DFT results

When triclinic K11In6Bi9 [P-1] is calculated with r2SCAN+rVV10, the formation energy relative to the convex hull is 0.0 meV per atom, the crystal binding energy relative to isolated atoms is 2.36 eV/atom, the density is 5.31 g/cm3 and the formation enthalpy with spin-orbit coupling is -0.474 eV/atom.